crystal; space group; system; theory; result
orthorhombic Ti4CuLa2O12; Cmmm; -; HSE06; volume 11.6 Å³ per atom
monoclinic Mo2Sr3O7; C2/c; -; r2SCAN+U; "shear modulus 64 GPa; Young's modulus 167 GPa"
triclinic MoAl2Se4; P-1; nonmagnetic calculation; r2SCAN+rVV10; "density 4.69 g/cm³; cohesive energy 4.28 eV/atom"
Rb2Sn2O3; R-3m; -; r2SCAN; calculated band gap 1.37 eV
monoclinic FeMnF5; C2/c; -; r2SCAN+U; "gain of a spin spiral over the lowest collinear order 0.0 meV per magnetic atom; twist of the spin spiral 0 ° per nm; angle from collinear of the spiral's nearest spins that turn 0.00 °; share of a twist's cost that competing couplings take away 75 %"
monoclinic ZrGa2O5; P21/c; -; r2SCAN; volume 10.4 Å³ per atom
monoclinic dicalcium silicate; Cm; -; DD-RSH-CAM; calculated excess of the least direct gap over the band gap by DD-RSH-CAM 0.03 eV
trigonal Zn2PtSc3(20-21) surface; P-3m1; -; r2SCAN; surface energy 1.47 J/m²
orthorhombic GeSi2O2; P2221; -; r2SCAN; calculated band gap 0.43 eV
monoclinic TaHf2MnN5; C2; -; r2SCAN; "density 9.71 g/cm³; energy above competing phases 31 meV/atom; cohesive energy 6.74 eV/atom"
La2Co2In; Cmmm; -; a learned potential, on a structure that the potential relaxed and DFT didn't; "volume by a learned potential, on a structure that it relaxed and DFT didn't 23.13 Å³ per atom; formation energy by a learned potential, on a structure that it relaxed and DFT didn't -0.254 eV per atom; energy above rivals by a learned potential, on a structure that it relaxed and DFT didn't 25 meV per atom"
rhombohedral BeCo7Si3; R3m; double counting: fixed, bands: pbesol, kelvin: 600; PBEsol+DMFT at 600 K with a fixed double counting, paramagnetic; "paramagnet's gap by DMFT 0.0 eV; mass enhancement by DMFT 2.11; electronic heat capacity coefficient γ by DMFT, per formula unit 83.7 mJ/(mol K²); paramagnet's largest lasting local moment along one axis by DMFT 0.92 μB; largest instantaneous local moment along one axis by DMFT 1.59 μB"